{"compound": "CaY2PtO6", "space_group": "P21/c", "method": "r²SCAN", "volume per atom [Å^3/atom]": 12.7}
{"compound": "InUS4", "space_group": "P2/m", "method": "r²SCAN+rVV10", "volume per atom [Å^3/atom]": 24.8}
{"compound": "Fr₅AgPoO₂", "space_group": "P4/mmm", "method": "r²SCAN+rVV10", "volume per atom [Å^3/atom]": 40.8}
{"compound": "SrIrPtAl₅", "space_group": "Imm2", "method": "r²SCAN", "volume per atom [Å^3/atom]": 19.0}
{"compound": "CaY4S6", "space_group": "Cmcm", "method": "r²SCAN", "volume per atom [Å^3/atom]": 22.8}
{"compound": "SrLa2Cu6", "space_group": "P6/mmm", "method": "r²SCAN", "volume per atom [Å^3/atom]": 21.1}
{"compound": "Ca₈Pd₂Ga", "space_group": "Cm", "method": "r²SCAN", "volume per atom [Å^3/atom]": 30.9}
{"compound": "Sr17Ta10S42", "space_group": "P1", "method": "r²SCAN+rVV10", "volume per atom [Å^3/atom]": 25.7}
{"compound": "BeIBr", "space_group": "Ima2", "method": "r²SCAN+rVV10", "volume per atom [Å^3/atom]": 30.9}
{"compound": "RbLiMgPo₂", "space_group": "I-4m2", "method": "r²SCAN+rVV10", "volume per atom [Å^3/atom]": 33.6}
{"compound": "Ti₆VGa₅", "space_group": "P2/m", "method": "r²SCAN", "volume per atom [Å^3/atom]": 15.6}
{"compound": "Ca3Au2Al9", "space_group": "Immm", "method": "r²SCAN", "volume per atom [Å^3/atom]": 19.9}
{"compound": "KZrPS₅", "space_group": "C2/m", "method": "r²SCAN+rVV10", "volume per atom [Å^3/atom]": 25.9}
{"compound": "C₂H₁₀Ga₂Ge₄N₂O₁₂", "space_group": "P-1", "method": "r²SCAN+rVV10", "volume per atom [Å^3/atom]": 10.1}
{"compound": "HfZr₂Au₄Sn₄", "space_group": "I-42m", "method": "r²SCAN", "volume per atom [Å^3/atom]": 24.2}
{"compound": "Sc₂Mg₂Zn", "space_group": "I4/mmm", "method": "r²SCAN", "volume per atom [Å^3/atom]": 21.3}
{"compound": "La₅Y₄Sc", "space_group": "P4/mmm", "method": "r²SCAN", "volume per atom [Å^3/atom]": 34.9}
{"compound": "La2Ir4Ge3Sb", "space_group": "P-4m2", "method": "r²SCAN", "volume per atom [Å^3/atom]": 19.4}
{"compound": "Ce4UN5", "space_group": "I4/mmm", "method": "r²SCAN", "volume per atom [Å^3/atom]": 16.0}
{"compound": "Mg₂Ir₅SnSi₂", "space_group": "P4/mbm", "method": "r²SCAN", "volume per atom [Å^3/atom]": 15.5}
{"compound": "La6Ga2Ge", "space_group": "Immm", "method": "r²SCAN", "volume per atom [Å^3/atom]": 31.1}
{"compound": "YCoNiGe2", "space_group": "I-4m2", "method": "r²SCAN", "volume per atom [Å^3/atom]": 15.9}
{"compound": "KAgLa₂Br₈", "space_group": "P2/m", "method": "r²SCAN+rVV10", "volume per atom [Å^3/atom]": 35.4}
{"compound": "Ba₂Ni₂Zn", "space_group": "Immm", "method": "r²SCAN", "volume per atom [Å^3/atom]": 25.5}